Simulation summary

With r2SCAN, we obtain for LaCuAl$_{3}$ in I4mm an axial strain ε$_{a}$ (%) at a volume strain of 1% of 0.34 and a per cent change in c-axis length for a unit-cell volume change of 1 per cent of 0.32.
Calculations on Ru$_{4}$Si$_{3}$ in Pnma with r2SCAN yield an axial strain ε$_{a}$ (%) at a volume strain of 1% of 0.46, a percentage b-axis strain at 1% volumetric strain of 0.08 and a per cent change in c-axis length for a unit-cell volume change of 1 per cent of 0.46.
With r2SCAN, we obtain for HfFeSi in Pnma an axial strain ε$_{a}$ (%) at a volume strain of 1% of 0.31, a percentage b-axis strain at 1% volumetric strain of 0.35 and a per cent change in c-axis length for a unit-cell volume change of 1 per cent of 0.34.
With r2SCAN, we obtain for α-manganese monoarsenide in P6$_{3}$/mmc an axial strain ε$_{a}$ (%) at a volume strain of 1% of 0.28 and a per cent change in c-axis length for a unit-cell volume change of 1 per cent of 0.43.
Calculations on CsMgPO$_{4}$ (caesium magnesium phosphate) in P2$_{1}$/c with r2SCAN yield an axial strain ε$_{a}$ (%) at a volume strain of 1% of 0.15, a percentage b-axis strain at 1% volumetric strain of 0.62 and a per cent change in c-axis length for a unit-cell volume change of 1 per cent of 0.25.
Calculations on fergusonite lutetium orthoniobate with r2SCAN yield an axial strain ε$_{a}$ (%) at a volume strain of 1% of 0.33, a percentage b-axis strain at 1% volumetric strain of 0.45 and a per cent change in c-axis length for a unit-cell volume change of 1 per cent of 0.27.
Calculations on K$_{3}$HSe$_{2}$O$_{8}$ (tripotassium hydrogen diselenate) in C2/c with r2SCAN yield an axial strain ε$_{a}$ (%) at a volume strain of 1% of 0.36, a percentage b-axis strain at 1% volumetric strain of 0.43 and a per cent change in c-axis length for a unit-cell volume change of 1 per cent of 0.26.
Calculations on Ag$_{2}$NiScF$_{7}$ in Imm2 with r2SCAN+U yield an axial strain ε$_{a}$ (%) at a volume strain of 1% of 0.19, a percentage b-axis strain at 1% volumetric strain of 0.27 and a per cent change in c-axis length for a unit-cell volume change of 1 per cent of 0.54.